DFT results

tetragonal AgPt2HfLi2 (space group P4/mmm)
functional: DFT-PBEsol
shear modulus: 43 GPa
Young's modulus: 114 GPa